Computed values

DFT-HSE06 predicts that In5N2PAs2 in R3m has an average DOS within approximately ±0.2 eV of the Fermi level of 0.085 states/eV per atom.

DFT (LDA) gives InAgPtMg in F4̄3m an average DOS within approximately ±0.2 eV of the Fermi level of 0.284 states/eV per atom and a ⟨vF⟩ of 11.79 10⁵ m/s.

DFT-r2SCAN predicts that ordered Ti₀.₂₅Hf₀.₂₅Zr₀.₅ in P4/mmm has an average DOS within approximately ±0.2 eV of the Fermi level of 1.528 states/eV per atom, a ⟨vF⟩ of 3.715 10⁵ m/s, a direction-averaged ωp of 5.751 eV, a Drude plasma frequency for light polarized in the basal plane of 5.775 eV, an unscreened plasma frequency along c of 5.703 eV and a bulk resistivity × MFP, directional mean of 6.508 10⁻¹⁶ Ω m².

DFT-HSE06 gives AlCuNiZr in F4̄3m an average DOS within approximately ±0.2 eV of the Fermi level of 0.285 states/eV per atom and a ⟨vF⟩ of 5.098 10⁵ m/s.

DFT-HSE06 predicts that AlV₃Zr₂ in R3̄m has an average DOS within approximately ±0.2 eV of the Fermi level of 1.261 states/eV per atom.

HISS+SOC predicts that Ta₂GeB in P6₃/mmc has an average DOS within approximately ±0.2 eV of the Fermi level of 0.347 states/eV per atom.

r2SCAN+rVV10 gives AlCoTi in I4mm (-0.5% uniaxial deformation along [001]) an average DOS within approximately ±0.2 eV of the Fermi level of 0.919 states/eV per atom, a ⟨vF⟩ of 2.209 10⁵ m/s, a direction-averaged ωp of 3.388 eV, a Drude plasma frequency for light polarized in the basal plane of 3.293 eV, an unscreened plasma frequency along c of 3.570 eV and a bulk resistivity × MFP, directional mean of 12.87 10⁻¹⁶ Ω m².

DFT-r2SCAN predicts that HfZrMoN2 in R3m has an average DOS within approximately ±0.2 eV of the Fermi level of 0.431 states/eV per atom, a direction-averaged ωp of 4.521 eV, a Drude plasma frequency for light polarized in the basal plane of 4.300 eV, an unscreened plasma frequency along c of 4.932 eV, a bulk resistivity × MFP, directional mean of 12.73 10⁻¹⁶ Ω m² and a ρ0λ within the basal plane of 13.58 10⁻¹⁶ Ω m².